Calculated properties

Crystal & Symmetry & Case & Theory & Remark & Result \\
\hline
Ga$_4$Au$_3$Rb & P4/mmm, No. 123 & - & a learned potential, on a structure that the potential relaxed and DFT didn't & - & volume after relaxation with a machine-learning interatomic potential instead of DFT 21.16 Å3/atom; formation energy from a machine-learning potential on its own relaxed structure without DFT relaxation -0.196 eV per atom; ΔE$_{MLIP}$ vs. competing phases (MLIP-relaxed, not DFT-relaxed) 68 meV atom⁻¹ \\
TaV3SiTe4 & Ama2 & - & PBEsol & - & mass density 6.12 g/cm3; formation energy with respect to competing phases 5 meV atom⁻¹; total density of states (TDOS) at E$_F$ 0.25 per eV per atom \\
Zr2S & Pnma & (410) surface & r2SCAN+rVV10 & - & E$_{surf}$ 1.83 J m⁻² \\
ReFeO$_5$ & C2/c, No. 15 & - & r2SCAN+U+rVV10 & - & volume 15.1 Å3/atom \\
AlLaSr$_2$O$_5$ & Pbcm, No. 57 & - & PBEsol, at the ground state's structure & - & estimated energy separation from the Ce³⁺ 5d state to the conduction band minimum 0.58 eV \\
GaTa$_3$Ge$_5$(021) & C2, No. 5 & - & r2SCAN & - & E$_{surf}$ 1.60 J m⁻² \\
MoLi$_2$O$_4$(011) & Pnma, No. 62 & - & r2SCAN+U+rVV10 & perhaps lowered by a distortion & E$_{surf}$ 0.48 J m⁻² \\
BeZnSi$_2$N$_4$ & I$\bar{4}$, No. 82 & - & r2SCANh & - & volume 9.2 Å3/atom \\
NiFeB$_2$ & Pmmn, No. 59 & - & r2SCAN & - & calculated energy band gap 0.00 eV \\
Nb$_3$Bi$_2$BaCsO$_{12}$ & R32, No. 155 & - & PBEsol & - & modulus of elasticity in shear 22 GPa; E-modulus 55 GPa \\
arsenopyrite-type RuAsS & - & - & HSE06 & - & volume 15.9 Å3/atom \\
Al$_{12}$Cd$_4$BaSe$_9$S$_{12}$ & Pmn2$_1$, No. 31 & - & r2SCAN+rVV10 & - & enthalpy of formation -1.11 eV per atom \\